Computed values

Q: What does r²SCAN give for slip by 1/3[-1-123] on (11-22) in Os (P63/mmc) (remark: not checked against measurements)?
A: The unstable stacking energy, atoms relaxed laterally as well as along the fault normal is 2938 mJ/m² and the fraction of the full slip at which the generalized stacking fault energy peaks, also relaxed laterally is 0.71.

Q: What does PBE0-D3(BJ) give for the gas-phase reaction InEt3 → InHEt2 + C2H4 (remark: not checked against measurements)?
A: The ΔH(298 K) of reaction is 110.3 kJ/mol and the reaction entropy ΔS_r (298 K, 1 bar) is 152 J/(mol K).

Task: estimate the r²SCAN result for an interstitial O2 molecule in amorphous In-Zn oxide (In:Zn = 2:1) (charge -2, as a peroxide ion, with O bonded to Zn at 1.99 Å, In at 2.18 Å, Zn at 2.26 Å, and O bonded to In at 2.18 Å, In at 2.22 Å) (remark: a learned potential made the glass).
Answer: bond distance R_O–O 1.458 Å, highest harmonic wavenumber of the defect with the host atoms frozen 937 1/cm and mean q_Bader of that O -0.71 e

Task: estimate the RPBE//rev-vdW-DF2 result for Ru(acac)2(CO)2 adsorbed on Ru(0001) precovered with 1.3 acac per nm² (1.59 nm² cell, acac: acetylacetonate) (remark: the same calculation in rev-vdW-DF2 missed its lab check on clean surfaces).
Answer: surface binding energy of the adsorbate, E_b (negative if bound) 0.96 eV and ΔΔE_ads vs. clean surface (positive = weaker binding) 0.44 eV

Q: What does HSE06 give for a substitutional Mn impurity at the C site in 4H-silicon carbide (at the 2a Wyckoff position with 4 Si nearest neighbours, average distance 1.89 Å) (remark: this method missed its lab check)?
A: The maximum stable charge state is 2 e and the lowest stable net charge is -1 e.

Task: estimate the harmonic transition-state theory on RPBE//rev-vdW-DF2 result for the surface reaction MoO2(C2H4)I_ads → MoO2I_ads + C2H4_ads over Mo(110) (remark: a bond is so stretched that an adsorbate may be little more than its pieces).
Answer: base-10 logarithm of the per-site reverse rate constant in s⁻¹ at 300 °C and unit coverages 3.1

Q: What does HSE06 on r2SCAN geometries give for an In atom (neighbours O at 2.11, 2.14 and 2.37 Å; nearest metal In at 3.15 Å; 2.69 Å from the defect) with the most spin in its sphere at an O vacancy holding one H (charge 0; as H on metal; the missing O was bonded to 2 In and 1 Ga; nearest metals Ga at 1.6 Å, In at 2.2 Å, In at 2.7 Å, Ga at 3.1 Å and Ga at 3.4 Å) in indium gallium oxide (amorphous, 1 In per 2 Ga) (remark: not checked against measurements; a learned potential made the glass; this method's Ga and In couplings were 30 to 70% too small in two measured radicals; the isotropic part lacks core polarization; this form is never the stable one in HSE06)?
A: The isotropic ¹¹⁵In HFCC is 9128 MHz, the smallest-magnitude eigenvalue of the In-115 hyperfine matrix is 9079 MHz, the principal value of A(¹¹⁵In) with the second-largest magnitude is 9080 MHz and the ¹¹⁵In HFCC (largest-magnitude principal component) is 9226 MHz.

Q: What does HSE06 ΔSCF on r2SCAN geometries give for N_O–V_O in monoclinic Hf1 O4 Zr1 (Pc, no. 7) (polar orthorhombic phase, Hf and Zr in alternate (001) planes, charge +1, on the O site with 2 Hf at 2.04 to 2.13 Å and 1 Zr at 2.17 Å and the O site with 2 Hf at 2.13 to 2.25 Å and 2 Zr at 2.13 to 2.26 Å, atom: Zr with 5 O at 2.06 to 2.17 Å and 1 N at 2.13 Å, 2.1 Å from the defect) (remark: such values missed their lab check, which had only other elements)?
A: The Zr 3d binding energy shift with respect to the pristine bulk is -0.28 eV.

Q: What does r2SCAN+rVV10 give for rutile TiO2–ZrO2 with (100) superlattice ordering (alternating 2 and 2 cation planes, zero stress, space group Pc) (remark: not checked against measurements)?
A: The normalised weight w_O at the valence band edge is 0.99, the relative contribution of Ti orbitals to the CB edge is 0.90 and the relative contribution of O orbitals to the CB edge is 0.06.

Q: What does r2SCAN-D4/SMD//B3LYP-D4 with no outer waters give for the exchange reaction C2H4O2 + [B(OH)4]⁻ ⇌ H2O + [B(C2H3O2)(OH)3]⁻ in aq. solution (ligand, in any protonation state: acetate) (remark: not checked against measurements, and ωB97M-V/SMD's mean absolute error on binding constants is 8.1 log units)?
A: The log10(K_eq) at T = 25 °C is 3.3.

Q: What does HSE06 on r2SCAN geometries give for an O atom (bonded to 1 In, 1 Ga and 1 Zn; 3.54 Å from the defect) at interstitial H (charge +1; as a hydroxyl; nearest metals Zn at 2.4 Å, In at 2.6 Å, In at 2.7 Å, Zn at 2.8 Å and Ga at 2.9 Å) in amorphous In-Ga-Zn-O (In:Ga:Zn = 2:2:1) (remark: such values missed their lab check; a learned potential made the glass; the sign means little, as η is near 1)?
A: The ¹⁷O NMR quadrupolar coupling parameter C_Q is 5.29 MHz.

Q: What does RPBE give for rock-salt TiC (Fm-3m) (remark: not checked against measurements)?
A: The ρ₀ × λ, isotropic constant electron mean free path is 23.5 ×10⁻¹⁶ Ω m².

Q: What does GGA-PBEsol give for the band of the bend of CH bonded to two C and Hf (mixed with the C-C stretch of CH bonded to two C and Hf; the 4th highest in wavenumber of 6 such; 2 modes per cell) at the reacting site after the step O-Hf(C5H5)(NMe2)2* → O-HfH(C5H5)(NMe2)* + MeN=CH2 (earlier: HfCp(NMe2)3 binds at O-H and loses NMe2 as HNMe2) on (101) surface of α-cristobalite SiO2 with 4.9 Q³ silanols/nm² (cell area 1.6 nm²) (remark: not checked against measurements; the product may have lower forms; rough, from few k-points)?
A: The in-plane IR intensity per cell (x + y) is 21 km/mol.

Task: estimate the r2SCAN+rVV10 result for the reaction Si-CH3 + HF → Si-F + CH4 of one molecule with one Si-CH3 bond in organosilicate glass (SiCOH) with one methyl group to each Si (modelled as Si22C22O33H66) (at one 1.84 Å bond picked as typical, with the attacked Si bonded to 3 O and 1 C, and the leaving C to 3 H and 1 Si at angles of 110°, 111° and 112° to the bond) (remark: this method missed its lab check on reaction energies; the glass is a bond-switching model).
Answer: ΔG_rxn (25 °C, gas-phase byproduct, each gas at 1 bar) -1.59 eV, ΔG_rxn (400 °C, gas-phase byproduct, each gas at 1 bar) -1.56 eV and ΔG_rxn (900 °C, gas-phase byproduct, each gas at 1 bar) -1.48 eV

Q: What does ωB97M-V/SMD//B3LYP-D4 give for the first intermediate in the aqueous cleavage of the Si-O bond of Si(OH)2F-OSiH3 (a cluster model of SiO2) by water (3 further explicit waters, in pure water, associative path; at this point: adduct)?
A: The Si-O Wiberg bond order (bond to the leaving group) is 0.68, the q_IAO(central Si) is 1.92 e and the IAO charge q(O) of the leaving atom is -1.03 e.

Q: What does LAK give for Nb replacing Hf in the TiN(001)/m-HfO2(010)/TiN(001) stack with 3.7 additional O per square nanometre (2.9 Å from the electrode's outermost atomic layer at interface 1, bonded to 6 O, 9.4×10¹³ cm⁻²) (remark: one site in one model; only its sign was checked against measurements)?
A: The change in n-type Schottky barrier height, ΔSBH_n (positive with rising EWF) is 0.00 eV.

Task: estimate the r²SCAN result for a regular Ge-Ge bond near the interface of nitrided GeO2 on Ge(001) (1.1 Å into the Ge from interface 2, total charge +1, reaction: Ge-H-Ge → Ge-Ge + H on a nearby anion) (remark: one path at one site in one model; the products have a lower arrangement; not checked against measurements).
Answer: reverse energy barrier 2.30 eV and energy difference between final and initial states, E_f − E_i -0.56 eV

Q: What does PBEsol ΔSCF on r2SCAN+rVV10 geometries give for a surface Al atom (bonded to 4 O and F, and to Cl of the adsorbate; 1.7 Å below the adsorbate-free surface's top heavy atom) beside intact adsorbed ZrCl4 on non-crystalline Al2O3 carrying 7.2 fluorine atoms per nm² of surface (coverage = 0.90/nm2) (remark: its lab check passed, but had no case like this; one small patch, and a learned potential made the glass; the surface is metastable, as it has a lower form; a bond of the surface opens)?
A: The Al 2p3/2 core-level shift with respect to the substrate line is 0.37 eV.

Task: estimate the ωB97M-V//ωB97X-D3(BJ) result for the gas-phase dissociation SnEtCl3⁺ → SnEtCl2⁺ + Cl (remark: not checked against measurements).
Answer: ΔE_diss(0 K) 1.56 eV

Q: What does RPBE on rescaled r2SCAN geometries give for a freestanding 1.17 nm (110) film of cubic Ta (Im-3m, no. 229) (slab of 5 atomic layers, ordered O adlayer (6.5 atoms/nm²) on the top surface) (remark: not checked against measurements)?
A: The energy of adsorption per oxygen atom from 1/2 O2, negative when bound, neglecting zero-point vibrations is -4.43 eV.

Task: estimate the HSE06 result for a Nb_Ga center in rhombohedral Ga1 In1 O4 Zn1 (R3m, no. 160) (remark: a further charge may be stable).
Answer: maximum stable charge state 2 e and lowest stable net charge 0.00 e

Task: estimate the r2SCAN+rVV10 result for a Si atom (in C2H6ClSi; bonded to 2 C and Cl, and to 3 Cu of the surface) of reacted SiMe2Cl2 (split into C2H6ClSi (on Cu) and Cl (on Cu)) on pristine Cu(111) (coverage = 1.14/nm2) (remark: other products may be lower).
Answer: bonded Si–C distance 1.88 Å, bonded Si–Cl distance 2.18 Å, shortest Si–Cu_surf bond distance 2.45 Å, d_max(Si–Cu) to the surface 2.71 Å and z − z(top heavy atom of the adsorbate-free surface) 2.1 Å

Q: What does r²SCAN give for amorphous In-Ga-Zn-O (In:Ga:Zn = 1:3:2) (remark: a learned potential made the glass)?
A: The fraction of In with CN = 4 is 3 %, the fraction of In with CN = 5 is 53 % and the fraction of In with CN = 6 is 44 %.

Task: estimate the GGA-PBEsol result for P21/c ZrO2 with 6.25% of the cations replaced by Al, charge-balanced by O vacancies at 1.56% site concentration (lattice-matched to the polar phase's (111) plane under +2% biaxial strain, own minimum-energy orientation, cation disorder from a single Zr30Al2O63 SQS) (remark: not checked against measurements; the polar phase is strongly distorted).
Answer: ΔE relative to the polar Pca2_1 film 3.8 meV per formula unit

Task: estimate the rev-vdW-DF2 with HSE06 band edges result for a Ta_i center in monoclinic ZrO2 (Δμ_i = 0 for all elements, relative to the elemental phases) (remark: a lower state may be missing; an unsure finite-size correction; not checked against measurements).
Answer: defect formation enthalpy with the Fermi energy at midgap 1.67 eV and energetically most favorable charge state, Fermi level halfway between VBM and CBM 4 e

Task: estimate the ωB97M-V//ωB97X-D3(BJ) result for the reactant-complex minimum on the gas-phase potential energy surface for HfI4 + SiF(OSiH3)3 → HfFI3 + SiI(OSiH3)3 (singlet; second reactant: a molecular model of a fluoride; surface modeled: silica) (remark: not checked against measurements).
Answer: ΔH(298 K) relative to separated reactants -46.9 kJ/mol

Q: What does PBE0-D3(BJ)//ωB97X-D3(BJ) give for the reactant complex of the gas-phase ligand exchange AlH(CH3)2 + SiH3N(CH3)2 → AlH(N(CH3)2)(CH3) + SiH3CH3 (singlet) (remark: not checked against measurements)?
A: The ΔH(298 K) relative to separated reactants is -99.5 kJ/mol.

Task: estimate the r2SCAN on r2SCAN+rVV10 geometries result for 180° domain wall on (010) in ferroelectric orthorhombic Pca2_1 HfO2 with Gd substituted for Hf at the wall (no sign change of the tetragonal X_2⁻ mode, polar layers in register, net charge -1, defect at fractional position (0, 0, 0) of the nonpolar parent, wall area 53 Å² per defect) (remark: not checked against measurements; uncorrected for its images' field, which can attract the wall).
Answer: binding energy of the defect to the domain wall, positive for attraction 0.056 eV and abs(E_domain 1 − E_domain 2) of the defect 0.001 eV

Q: What does PBEsol on HSE06 geometries give for a Co_Ga center in wurtzite GaN (charge -1, spin 3/2, about C3v symmetry, nucleus: Ga with 4 N at 1.95 to 1.97 Å, 5.17 Å from the atom with the most spin) (remark: the isotropic part lacks core polarization)?
A: The isotropic hyperfine parameter a(⁶⁹Ga) is -1.15 MHz and the ⁶⁹Ga anisotropic hyperfine parameter b (A∥ = a + 2b) is 0.16 MHz.

Task: estimate the GGA-PBEsol result for polar orthorhombic (Pca21) HfO2 with Al on 6.25% of the cation sites and compensating vacancies on 1.56% of the O sites ((001) film at -2% biaxial strain, one quasi-random Hf30Al2O63 cell, uniform polarization reversal through the tetragonal structure) (remark: not checked against measurements).
Answer: polarisation switching barrier 66.9 meV per formula unit, energy of the switched state relative to the initial state, with the dopant sites unchanged 37.4 meV per formula unit and switched charge density along c divided by two (P_s) 52.6 μC/cm²

Q: What does r2SCAN+rVV10 give for Mo(CO)6 adsorbed on a full inhibitor layer of trichloro(propyl)silane (bound by Si(nPr)Cl3 + H* → SiC3H7Cl2* + HCl; 2.6 per nm²) on amorphous Si3N4 with 4.3×10¹⁴ cm⁻² NH2 and 4.3×10¹⁴ cm⁻² NH (1.16 nm² supercell) (remark: not checked against measurements; one patch of a glass that a learned potential made; the slab has a lower form)?
A: The adsorption energy for molecular (undissociated) adsorption, negative if favorable is -0.60 eV.

Task: estimate the RPBE result for Al at the Cu(111)/N-terminated wurtzite AlN(000-1) coincidence interface (one impurity atom per 0.72 nm², near-coincidence match of 13:9 surface cells, in-plane rotation 13.9°, misfit accommodated by straining AlN -2.2% and -2.2%) (remark: not checked against measurements; an idealized interface, with no sites tried inside the AlN).
Answer: lowest segregation energy, referenced to a substitutional site in bulk Cu (negative values favour segregation) -0.68 eV